DFT results

- tetragonal BaWO4, ruthenium-for-tungsten substitution, on 1 of 8 sublattice sites: r2SCAN+rVV10 net spin magnetisation per cell 2 Bohr magnetons, largest atomic spin magnetic moment 0.927 Bohr magnetons
- monoclinic BaCoSO in P21/m, lanthanum-for-barium substitution, on 1 of 8 sublattice sites: DFT-PBEsol (remark: doubtful) net spin magnetisation per cell 0.130 Bohr magnetons, largest atomic spin magnetic moment 1.687 Bohr magnetons
- rhombohedral Sr3CoZnO6 in R-3c, copper-for-zinc substitution, on 1 of 4 sublattice sites: DFT-HSE06 net spin magnetisation per cell 5 Bohr magnetons, largest atomic spin magnetic moment 1.099 Bohr magnetons
- orthorhombic RbFe2Te3 in Cmcm, neutral vacancy on the rubidium sublattice, 24 atoms/cell: DFT-HSE06 net spin magnetisation per cell 0.000 Bohr magnetons, largest atomic spin magnetic moment 3.283 Bohr magnetons
- trigonal Al6As5Sb in P3m1, neutral vacancy on the arsenic sublattice (site 2 of 5), 48 atoms/cell: rev-vdW-DF2 (remark: doubtful: the moment doesn't fit the electron count, so bands are partly filled on this k-mesh) net spin magnetisation per cell 0.719 Bohr magnetons, largest atomic spin magnetic moment 0.035 Bohr magnetons
- tetragonal HgCoC4N4Se4 in I-4, boron-for-carbon substitution, 12.5% B-doped: DFT-r2SCAN net spin magnetisation per cell 7 Bohr magnetons, largest atomic spin magnetic moment 2.624 Bohr magnetons
- orthorhombic Y2MnS4 in Cmc21, neutral vacancy on the sulfur sublattice (site 3 of 4), 28 atoms/cell: r2SCAN+rVV10 (remark: not the ground state; doubtful: the moment doesn't fit the electron count, so bands are partly filled on this k-mesh) net spin magnetisation per cell 18.11 Bohr magnetons, largest atomic spin magnetic moment 4.434 Bohr magnetons
- Sr2ZnS3 in Pnma, As substituting for S (site 2 of 3), 1 in 24: DFT-PBEsol net spin magnetisation per cell 1 Bohr magnetons, largest atomic spin magnetic moment 0.331 Bohr magnetons
- M'-YTaO4 in P2/c, Pb substituting for Ta, 1 in 4: N12 net spin magnetisation per cell 1 Bohr magnetons, largest atomic spin magnetic moment 0.204 Bohr magnetons
- SrWO4 in C2/c, Ni substituting for W, 1 in 4: AM05 net spin magnetisation per cell 4 Bohr magnetons, largest atomic spin magnetic moment 1.439 Bohr magnetons
- elpasolite K2NaFeF6, neutral vacancy on the sodium sublattice, 40 atoms/cell: WC net spin magnetisation per cell 19 Bohr magnetons, largest atomic spin magnetic moment 3.831 Bohr magnetons
- monoclinic Al8P3As4Sb in Pm, neutral vacancy on the arsenic sublattice (site 3 of 4), 64 atoms/cell: DFT (LDA) net spin magnetisation per cell 1.003 Bohr magnetons, largest atomic spin magnetic moment 0.085 Bohr magnetons
- monoclinic Mg2Cd3Se3Te2 in Cm, neutral antisite cadmium on the tellurium sublattice (next to 1 Cd and 3 Mg), 30 atoms/cell: DFT-PBEsol (remark: doubtful: the moment doesn't fit the electron count, so bands are partly filled on this k-mesh) net spin magnetisation per cell 1.556 Bohr magnetons, largest atomic spin magnetic moment 0.161 Bohr magnetons
- orthorhombic BaTiO3, iridium-for-titanium substitution, 25% Ir-doped: DFT-PBEsol net spin magnetisation per cell 1 Bohr magnetons, largest atomic spin magnetic moment 0.464 Bohr magnetons
- UNI, neutral vacancy on the uranium sublattice in a sheet, 24 atoms/cell: DFT-r2SCAN net spin magnetisation per cell 10 Bohr magnetons, largest atomic spin magnetic moment 1.331 Bohr magnetons
- hexagonal ZnIn2S4 in P-3m1, mercury-for-indium substitution (6-fold site), on 1 of 12 sublattice sites: vdW-DF2 (remark: doubtful: the moment doesn't fit the electron count, so bands are partly filled on this k-mesh) net spin magnetisation per cell 0.557 Bohr magnetons, largest atomic spin magnetic moment 0.065 Bohr magnetons
- tetragonal Cu2CdSnTe4 in I-42m, manganese-for-copper substitution, 6.25% Mn-doped: DFT-r2SCAN (remark: doubtful: the moment doesn't fit the electron count, so bands are partly filled on this k-mesh) net spin magnetisation per cell 4.75 Bohr magnetons, largest atomic spin magnetic moment 4.441 Bohr magnetons
- trigonal Ga3Al5N7P in P3m1, silicon-for-aluminum substitution (site 2 of 5), on 1 of 15 sublattice sites: HISS (remark: doubtful) net spin magnetisation per cell 1 Bohr magnetons
- orthorhombic Cd2HgZnSe4 in Amm2, neutral vacancy on the mercury sublattice, 32 atoms/cell: optB86b-vdW (remark: doubtful) net spin magnetisation per cell 0.002 Bohr magnetons
- Ti3SiO8 in Cm, neutral O vacancy (site 6 of 8), 36-atom cell: DFT-r2SCAN net spin magnetisation per cell 2 Bohr magnetons, largest atomic spin magnetic moment 0.362 Bohr magnetons
- rhombohedral CrAlF6 in R-3, mercury-for-aluminum substitution, on 1 of 4 sublattice sites: DFT-r2SCAN net spin magnetisation per cell 11 Bohr magnetons, largest atomic spin magnetic moment 2.542 Bohr magnetons
- monoclinic SrCa2LaIr in P2/m, iron-for-iridium substitution, on 1 of 6 sublattice sites: BEEF-vdW (remark: doubtful) net spin magnetisation per cell 2.197 Bohr magnetons
- B20 RuSi, manganese-for-silicon substitution, on 1 of 16 sublattice sites: DFT-PBEsol net spin magnetisation per cell 2.983 Bohr magnetons, largest atomic spin magnetic moment 2.670 Bohr magnetons
- monoclinic SO3 in P21/c, boron-for-sulfur substitution, on 1 of 8 sublattice sites: rVV10 net spin magnetisation per cell 3 Bohr magnetons, largest atomic spin magnetic moment 0.951 Bohr magnetons